We ran r²SCAN molecular dynamics on the recoil ejection of AlF from the surface of (111) surface of aluminum, initially bare, with 10.9 fluorine atoms added per square nanometer (AlF kicked as a unit along the outward surface normal, shared ligands included, bound by 6 Al-Al and 1 F-Al bonds, Al 4.28 Å below the topmost atom, 0.83 nm² supercell, T = 0 K, one 4.375 eV recoil trajectory) and found that its AlF height at 220.71 fs relative to its initial position is 3.51 Å, its AlF height at 282.82 fs relative to its initial position is 4.02 Å, its AlF height at 351.47 fs relative to its initial position is 4.51 Å and its AlF height at 429.93 fs relative to its initial position is 5.01 Å.